Computed values

Within Boltzmann equation in r2SCAN, with S's mass set to 27, Cu2ZnSnS4 in I-4 (temperature: 300, grain: 20, mass of: S, mass: 27.0) is found to have an average lattice thermal conductivity at 300 K for a grain size of 20 nm (BTE, r2SCAN, atomic mass of one element modified) of 1.91 W/(m K).
Zn3BeS4 in R3m (temperature: 300, grain: 20, mass of: Be, mass: 65.4) was studied in Boltzmann equation in r2SCAN, with Be's mass set to 65.4, where its average lattice thermal conductivity at 300 K for a grain size of 20 nm (BTE, r2SCAN, atomic mass of one element modified) equals 3.28 W/(m K).
Sc3AlO6 in R-3 (temperature: 300, grain: 20, mass of: Sc, mass: 175.0) was studied in Boltzmann equation in r2SCAN, with Sc's mass set to 175, where its average lattice thermal conductivity at 300 K for a grain size of 20 nm (BTE, r2SCAN, atomic mass of one element modified) equals 3.27 W/(m K).
Within Boltzmann equation in r2SCAN+rVV10, with Hg's mass set to 24.3, HgZn2Te3 in Cc (temperature: 300, grain: 20, mass of: Hg, mass: 24.3) is found to have an average lattice thermal conductivity at 300 K for a grain size of 20 nm (BTE, r2SCAN, atomic mass of one element modified) of 1.39 W/(m K).
Sc2Si2O7 in P2_1/m (temperature: 300, grain: 20, mass of: Sc, mass: 88.9) was studied in Boltzmann equation in r2SCAN, with Sc's mass set to 88.9, where its average lattice thermal conductivity at 300 K for a grain size of 20 nm (BTE, r2SCAN, atomic mass of one element modified) equals 2.05 W/(m K).
Within Boltzmann equation in r2SCAN, with Ca's mass set to 87.6, perovskite CaSnO3 (temperature: 300, grain: 20, mass of: Ca, mass: 87.6) is found to have an average lattice thermal conductivity at 300 K for a grain size of 20 nm (BTE, r2SCAN, atomic mass of one element modified) of 2.78 W/(m K).
Within Boltzmann equation in r2SCAN, with Mg's mass set to 112.4, MgCd2S3 in Cmc21 (temperature: 300, grain: 20, mass of: Mg, mass: 112.4) is found to have an average lattice thermal conductivity at 300 K for a grain size of 20 nm (BTE, r2SCAN, atomic mass of one element modified) of 2.64 W/(m K).
NdHfSbO6 in P312 (temperature: 300, grain: 20, mass of: Nd, mass: 45.0) was studied in Boltzmann equation in r2SCAN, with Nd's mass set to 45, where its average lattice thermal conductivity at 300 K for a grain size of 20 nm (BTE, r2SCAN, atomic mass of one element modified) equals 3.12 W/(m K).